Compound, Symmetry, Functional, Remark, Result
P63/mmc Mg(0001) on R-3m PtCoO2(01-12), -, r2SCAN+rVV10, -, work of interfacial separation 2.58 J m-2; shortest interatomic distance across the interface 2.03 Å; contact potential difference Φ(Mg) − Φ(PtCoO2) -1.25 eV
film of hexagonal CdSe(11-20) on orthorhombic LiB3O5(100), -, r2SCAN+rVV10 with HSE06 band edges, -, VBO (CdSe − LiB3O5) 3.57 eV; CBO (CdSe − LiB3O5) -3.39 eV
tetragonal InGaSb2(100) [zincblende (110)] on top of orthorhombic P(010), -, r2SCAN+rVV10, -, work of interfacial separation 0.306 J m-2; shortest interatomic distance across the interface 3.10 Å; dipole potential step across the interface -0.0650 eV
I4/mmm Pt2Si(100) on P63/mmc CuAlO2(10-10), -, r2SCAN+rVV10 with HSE06 band edges, this method failed a lab check: a barrier's change between two metals on one substrate, barrier height Φ_Bn 1.91 eV; barrier height Φ_Bp 1.59 eV
NiSi on In2AsP(001), -, r2SCAN with HSE06 band edges, this method failed a lab check: a barrier's change between two contacts on one III–V crystal; this method failed a lab check: a barrier's change between two nitrides or other such compounds on Si or Ge, barrier height Φ_Bn 0.109 eV; barrier height Φ_Bp 0.642 eV
ZnAlAsS, R3m, r2SCAN meta-GGA, -, G 40 GPa; Young's modulus of elasticity 102 GPa
film of hexagonal NbN(10-11) on columbite MgNb2O6(100), -, r2SCAN+rVV10 with HSE06 band edges, this method failed a lab check: a barrier's change between two metals on one substrate, barrier height Φ_Bn 1.05 eV; barrier height Φ_Bp 4.13 eV
WAlGe, No. 153, r2SCAN meta-GGA, -, atomic volume 15 A^3/atom
"Fm-3m Ag(110) on Cmcm CaPtO3(010), fit 3", -, r2SCAN+rVV10, this method failed a lab check: work of separation, work of interfacial separation 2.17 J m-2
film of cubic CsCl(110) on tetragonal CuGaS2(101), -, r2SCAN+rVV10 with HSE06 band edges, -, VBO (CsCl − CuGaS2) -2.16 eV; CBO (CsCl − CuGaS2) 2.25 eV
AuCu3-type TmIn3(110) on top of cubic ScAs(100), -, r2SCAN+rVV10, -, work of interfacial separation 1.29 J m-2; shortest interatomic distance across the interface 2.76 Å; contact potential difference Φ(TmIn3) − Φ(ScAs) -0.709 eV
I-43d Bi4Si3O12(100) on Pm-3m CsHgF3(100), -, r2SCAN+rVV10 with HSE06 band edges, -, VBO (Bi4Si3O12 − CsHgF3) -0.225 eV; CBO (Bi4Si3O12 − CsHgF3) 2.28 eV
P63/mmc Ti(0001) on I41/amd YPO4(110), -, r2SCAN+rVV10 with HSE06 band edges, this method failed a lab check: a barrier's change between two metals on one substrate, barrier height Φ_Bn 2.17 eV; barrier height Φ_Bp 5.70 eV
Si0.53125Ge0.46875/Si on Si(001), -, HSE06 + spin-orbit coupling, -, CBO (Si − Si0.53125Ge0.46875) -0.165 eV; VBO (Si0.53125Ge0.46875 − Si) 0.489 eV; computed E_g(Si0.53125Ge0.46875) 0.799 eV; computed E_g(Si) 1.12 eV
"tetragonal FePd(100) on top of cubic Mg2Ge(110), lattice match 2", -, r2SCAN+rVV10, this method failed a lab check: work of separation, work of interfacial separation 2.92 J m-2
P6/mmm YGa2(0001) on Pca21 HfO2(100), -, r2SCAN+rVV10 with HSE06 band edges, this method failed a lab check: a barrier's change between two metals on one substrate, barrier height Φ_Bn 1.12 eV; barrier height Φ_Bp 4.92 eV